Simulation summary

According to r²SCAN, the (110) surface of Sc2RuAl (Fm-3m) has a work function of 3.80 eV.
According to r²SCAN, orthorhombic Ti$_{3}$BeB$_{5}$ (Cmcm) has a net magnetic moment of 0.00 μB per atom.